With PET-MAD, we obtain for the (001) surface of NdIr2Al2 in P4/nmm a non-dissociative H₂ adsorption energy for structures optimised and evaluated with a machine-learning interatomic potential of -0.10 eV.
With PET-MAD, we obtain for the (100) surface of HfTe2 in Fd-3m a non-dissociative H₂ adsorption energy for structures optimised and evaluated with a machine-learning interatomic potential of -0.16 eV.
With PET-MAD, we obtain for the (210) ZrGe surface in Pnma a non-dissociative H₂ adsorption energy for structures optimised and evaluated with a machine-learning interatomic potential of -0.43 eV.
Calculations on the (301) surface of Pd4Au5 in I4/mmm with PET-MAD yield a non-dissociative H₂ adsorption energy for structures optimised and evaluated with a machine-learning interatomic potential of -0.31 eV.
Calculations on the (111) surface of ThGe3 in Pm-3m with PET-MAD yield a non-dissociative H₂ adsorption energy for structures optimised and evaluated with a machine-learning interatomic potential of -0.35 eV.
With PET-MAD, we obtain for the (100) Co₃Sn₇ surface in Im3̄m a non-dissociative H₂ adsorption energy for structures optimised and evaluated with a machine-learning interatomic potential of -0.85 eV.
Calculations on the (100) surface of Ta4GaB in P4/mcc with PET-MAD yield a non-dissociative H₂ adsorption energy for structures optimised and evaluated with a machine-learning interatomic potential of -0.49 eV.
With PET-MAD, we obtain for the (111) YCu₂O₄ surface in C2/c a non-dissociative H₂ adsorption energy for structures optimised and evaluated with a machine-learning interatomic potential of -0.40 eV.